PET-OMat-S (machine-learned potential) gives TaTiMo2 in Cmmm a formation energy per atom of -0.1 eV per atom.

DFT (LDA) predicts that NaCl-type caesium bromide has a bulk elastic modulus of 17 GPa. As measured, CsBr (cesium chloride, Pm-3m) has a bulk modulus of 15.93 GPa (single crystal, from stiffness constants).

mBEEF gives trigonal CuNiP$_2$ in P$\bar{3}$m1, no. 164 an average volume per atom of 13 Å3/atom.

DFT (LDA) gives trigonal Al$_2$C$_2$V$_3$W in P3m1, no. 156 a density of states within about 0.2 eV of the Fermi energy of 0.549 states/eV per atom.

HSEsol+SOC predicts that W2MoC2Si in Amm2 has a density of states within about 0.2 eV of the Fermi energy of 0.268 states/eV per atom.

DFT-HSE06 predicts that orthorhombic AlCoRu in Cmcm, no. 63 (+1.6% biaxial strain in the (001) plane, other dimensions held) has a net spin moment of 1.0 μ_B/atom.

DFT-HSE06 predicts that hexagonal NbNiSn in P6$_3$/mmc, no. 194 has a calculated band gap of 0.0 eV.

DFT-PBEsol predicts that orthorhombic NPtTa$_3$ in Pmmm, no. 47 has a formation energy per atom of -0.7 eV per atom.

DFT-PBEsol predicts that tetragonal CInLa$_2$Ni in P4/mmm, no. 123 has a formation energy per atom of -0.3 eV per atom.

optB88-vdW predicts that V2RhSi2 in P4/mbm has a density of states within about 0.2 eV of the Fermi energy of 0.844 states/eV per atom.

HISS gives orthorhombic O$_4$PtRu in Cmmm, no. 65 (-2.4% biaxial strain in the (001) plane) (remark: doubtful: the run may have ended in a false, metastable or unconverged electronic or spin state) a calculated E$_g$^dir of 0.841 eV.

PET-OMat-S (machine-learned potential) predicts that rhombohedral Hg$_2$S$_3$Se$_2$Zn$_3$ in R3m, no. 160 has an average volume per atom of 24 Å3/atom.

DFT-PBEsol gives tetragonal PtRh$_2$Sc in P4/mmm, no. 123 (at 10 GPa) a density of states within about 0.2 eV of the Fermi energy of 0.788 states/eV per atom and an average Fermi velocity of 4.670 10⁵ m/s.

PET-OMat-S (machine-learned potential) gives rhombohedral GeC (germanium carbide) in R$\bar{3}$m, no. 166 (-1.5% biaxial strain in the (0001) plane, other dimensions held) a strain energy of 7.765 meV/atom and an average in-plane stress (tensile positive) of -6.761 GPa.

DFT-PBEsol gives rhombohedral Ba$_2$Br$_6$InK in R3, no. 146 a calculated E$_g$^dir of 3.543 eV.

mBJ gives cubic Ba$_2$GaO$_6$V in Fm$\bar{3}$m, no. 225 (on the lattice of Ba2GaTaO6) a calculated band gap of 2.0 eV.